| formula | symmetry | case | method | remark | result |
|---|---|---|---|---|---|
| O at an interstitial site in amorphous Ga-Zn oxide (Ga:Zn = 2:1 at. ratio) | - | at a site where it rests at charge 0 as a peroxide ion, with O bonded to Ga at 1.90 Å, and O bonded to Zn at 2.05 Å, Zn at 2.08 Å, Ga at 2.19 Å | HISS | a learned potential made the glass; not checked against measurements, and a related check on crystals missed; a single hole may be bound too weakly; one site in one model; includes a lasting rearrangement of the glass | effective correlation energy U -0.58 eV |
| amorphous Ga-Zn oxide (Ga:Zn = 1:2) | - | O atom (bonded to 1 Ga and 3 Zn; 3.28 Å from the defect) at an O vacancy (charge +2; the missing O was bonded to 4 Zn; nearest metals Zn at 2.2 Å, Zn at 2.6 Å, Zn at 2.8 Å, Ga at 3.1 Å and Zn at 3.3 Å) | HSE06 on r2SCAN geometries | such values missed their lab check; a learned potential made the glass; includes a lasting rearrangement of the glass; the sign means little, as η is near 1 | quadrupole coupling C_Q of ¹⁷O -2.56 MHz |
| θ-alumina | - | nitrogen–nitrogen defect pair (N_{O}–N_{O}), ground-state structure at each charge state q | r2SCAN | not checked against measurements | relaxation volume (charge +2, Fermi level at the valence band top) 6.7 Å³; relaxation volume (charge +2, Fermi level at the conduction band bottom) 21.0 Å³; slope of the formation energy with tensile biaxial strain in the (001) plane (charge +2, Fermi level at the valence band top) -69 meV/%; slope of the formation energy with tensile strain under uniaxial stress along [100] (charge +2, Fermi level at the valence band top) 63 meV/% |
| Ge–Si bond scission in aqueous Ge(SiH3)3-SiH3, a molecular model of SiGe, by H2O with the aid of NH3 | - | with 3 extra explicit water molecules and 1 M etchant, via a direct route with no adduct, other than the lowest route identified | LC-ωPBE-D3(BJ)/SMD//B3LYP-D4 | this method missed its lab check; ωB97M-V's barriers for Ge and SiGe are far above those from measured etch rates | Gibbs energy barrier at 25 °C (largest rise from the reactants or any minimum reached first) 190.4 kJ/mol |
| (2×1)-reconstructed Si0.5Ge0.5(100) surface with each dimer atom terminated by one hydrogen atom | - | etch step (*Ge)(*Si)Si(OH)2 + H2O(g) + H2O(g) → (*Si)Si(OH)3 + *GeH + H2O(g) (H2O breaking the Si-Ge back bond, with a second H2O as the proton's relay; once the site has reacted with 1 H2O), at the Si whose 2.40 Å bond ruptures, initially bound to O at 1.64 and 1.65 Å, Si at 2.36 Å and Ge at 2.40 Å, lateral cell area 1.22 nm² | HSE06-D3(BJ)//r2SCAN+rVV10 | its k-points omit Γ, so the gap may be too wide; one random arrangement of the alloy | calculated gap of the thin slab with its surface states (before the step) 2.10 eV; highest occupied level of the slab (before the step, relative to vacuum) -5.21 eV; lowest unoccupied level of the slab (before the step, relative to vacuum) -3.10 eV; calculated gap of the thin slab with its surface states (at the transition state) 1.78 eV; calculated gap of the thin slab with its surface states (after the step, with any gaseous product gone) 2.19 eV; highest occupied level of the slab (after the step, with any gaseous product gone, relative to vacuum) -5.39 eV |
| amorphous In-Ga-Zn-O (In:Ga:Zn = 1:1:2) | - | O atom (neighbours Zn at 1.82 Å (which has 4 O), Zn at 1.91 Å (4 O), In at 2.14 Å (6 O)), quenched structure 8, no defects, broadening of 1 eV, energy axis shifted so the ZnO peak matches experiment | LAK with a full core hole on r2SCAN geometries | not checked against measurements; a learned potential made the glass | peak cross-section of the O K-edge absorption (1st of 6 peaks) 0.86 Mb; peak cross-section of the O K-edge absorption (2nd of 6 peaks) 0.77 Mb; peak cross-section of the O K-edge absorption (3rd of 6 peaks) 0.92 Mb; peak cross-section of the O K-edge absorption (4th of 6 peaks) 0.52 Mb; peak cross-section of the O K-edge absorption (5th of 6 peaks) 0.39 Mb; peak cross-section of the O K-edge absorption (6th of 6 peaks) 0.45 Mb |
| an intermediate of the gas-phase ligand exchange WOF4 + Al(C2H5)3 → WO(C2H5)F3 + Al(C2H5)2F | - | singlet, with both the old and the new bonds | r2SCAN-D4//ωB97X-D3(BJ) (ωB97X-V for some structures) | not checked against measurements | enthalpy at 298 K relative to the separated reactants -73.2 kJ/mol |
| bare Ir(111) surface | - | C atom (bonded to 3 H and C; one of 4 alike) of intact adsorbed SiH2(NEt2)2, θ = 0.63 nm⁻² | r2SCAN ΔSCF on r2SCAN+rVV10 geometries | its lab check passed, but had no case like this; at best metastable, as a reacted form is lower | core-level C 1s binding energy (from the Fermi level, calibrated to one measured line) 284.13 eV |
| Ge dangling bond backed by Si_2Ge, with added O, in the interface region of SiO2 on a strain-relaxed Si0.5Ge0.5(001) substrate | - | d_int = 0.9 Å (in Si0.5Ge0.5, from interface #1) | HSE06 | one site in one model; the passivant also bonds to other atoms; its rebonding leaves an atom further out short of a bond; this method missed its lab check | isotropic Ge-73 hyperfine coupling of the atom with the most spin (charge state 0) -103.2 MHz |
| vacuum-separated ZrO2 (101) slab containing 6 cation planes and constructed from the tetragonal structure (space group P42/nmc) | - | indexed on a 3.6 × 3.6 × 5.2 Å cell, with 2 H2O taken up on each face, doped with 2 N for O and 1 O vacancy per 45 Å² cell, dopants in the outermost cation layer | r2SCAN on r2SCAN+rVV10 geometries | not checked against measurements | solution energy (taking up NH3 and giving off H2O) 1.266 eV per N |
| dissociative electron attachment to gas-phase MoO2Cl2(THF) yielding O and MoOCl2(THF)⁻ as a loosely bound ion–neutral complex | - | thf: tetrahydrofuran | r2SCAN-D4//ωB97X-D3(BJ) | not checked against measurements | thermochemical threshold energy at 0 K 4.71 eV |
| carbon-doped oxide (SiCOH) with one CH3 for every three Si (amorphous Si30C10O55H30 model) | - | reaction Si-O + HBr → Si-Br + H-O of one molecule with one Si-O bond, for one representative 1.62 Å Si–O bond, attacked Si coordinated by 4 O, leaving O by 2 Si, Si–O–Si angle 137° | r2SCAN on r2SCAN+rVV10 geometries | the same calculation in r2SCAN+rVV10 missed its lab check on reaction energies; the glass is a bond-switching model; the attacked bond doesn't fully break | reaction energy (from the free gas and the empty glass, negative if favourable) 1.50 eV |
| Si2N2O | Cmc21 | Al on Si's site next to N on O's site, charge 0, spin 1, about C1 symmetry, nucleus: Si with 4 N at 1.69 to 1.75 Å, 1.75 Å from the atom with the most spin | DD-PBE0 on HSE06 geometries | the isotropic part lacks core polarization | isotropic ²⁹Si hyperfine coupling a 25.8 MHz; axial ²⁹Si hyperfine coupling b (A∥ = a + 2b) -0.51 MHz |
| β-Si3N4(0001) surface with 6.0 NH2 and 6.0 NH groups per nm² | - | O atom (in a molecule with no bond to the surface; bonded to C; one of 6 alike) of intact adsorbed dicobalt hexacarbonyl tert-butylacetylene, θ = 0.67 nm⁻² | r2SCAN on r2SCAN+rVV10 geometries | less sure, as electrons probably drifted into a level that the hole pulls down | Bader charge of O (with the core hole, counting its charge) -0.70 e; adsorbate's gain of Bader electrons with the core hole (which overstates the charge transfer) 0.07 |
| amorphous In-Ga-Zn oxide (In:Ga:Zn = 5:1:6) | - | In atom (with a share of the trapped electrons; neighbours O at 2.15, 2.17, 2.18, 2.22 and 2.29 Å; nearest metal In at 2.94 Å; 1.89 Å from the defect) at an O vacancy with one H 2.5 Å away (charge -1; as H on metal; the missing O was bonded to 2 In and 2 Zn; the metals nearest to the vacant site are In at 1.6 Å, In at 1.9 Å, In at 2.5 Å, Zn at 2.5 Å and Zn at 2.8 Å) | HSE06 ΔSCF on r2SCAN geometries | not checked against measurements; a learned potential made the glass; it may ionize in a larger cell; metals trap two of the electrons, and in HSE06 such forms are almost never as stable as charge +1; includes a lasting rearrangement of the glass; without the cell's charged background, about 0.2 eV higher per unit of positive charge | core-level In 3d binding-energy shift (relative to its element's mean in the defect-free film) -0.60 eV |
| O vacancy–F complex in the interface region of SiO2 on Si(001), model no. 3 | - | depth in a-SiO2 = 1.8 Å, relative to interface 1 | HSE06 | one site in one model; its depth differs with its charge | net spin moment (charge state 0) 1 μB; length of the F atom's shortest bond, to Si (charge state 0) 1.578 Å; intrinsic atomic orbital (IAO) charge of the F atom (charge state 0) -0.54 e; largest Hirshfeld spin of one atom, on Si (charge state 0) 0.56 μB |